crystal, space group, method, remark, result
NaSrPtH3, "P63/mmc, no. 194", DFT-HSE06, -, calculated minimum vertical gap between the valence and conduction bands 1.82 eV; mass per unit volume 5.69 g cm⁻³; energy relative to the most stable decomposition products 52 meV per atom
Fe2CoPd, R-3m, DFT-r2SCAN, -, enthalpy of formation -0.1 eV atom⁻¹
BaAgCu2O4, "Cmmm, no. 65", r2SCAN+rVV10, the magnetic order is undecided, maximum magnetic moment on an individual atom 0.42 Bohr magnetons; Js 0.00 T; abs((N_↑ − N_↓)/(N_↑ + N_↓)) at EF 0.0 %; FM stabilisation energy against the most favourable competing order -1.8 meV per magnetic atom
CsCr5Te2Se6, "C2/m, no. 12", DFT-PBE, -, mass per unit volume 5.49 g cm⁻³; energy relative to the most stable decomposition products 2 meV per atom; cohesive energy per atom 3.56 eV atom⁻¹